Simulation summary

compound  space group  method  remark  B/G  longitudinal acoustic velocity [km/s]  transverse sound velocity [km/s]  v_m [km/s]  T_Debye [K]  minimal lattice thermal conductivity (k_min) [W/(m K)]
AgAl5S8  F-43m  r2SCAN  -  2.51  6.62  3.38  3.78  426  1.1
Cr2NiRh5  I4/mmm  r2SCAN  metallic, and in good metals electrons carry most of the heat  1.59  6.05  3.54  3.93  494  1.3
Ca6Pt2N  P2_1/c  r2SCAN  metallic, and in good metals electrons carry most of the heat  2.05  3.89  2.11  2.36  238  0.52
CoPt2Ge4  C2/m  r2SCAN  metallic, and in good metals electrons carry most of the heat  1.86  4.62  2.58  2.87  340  0.86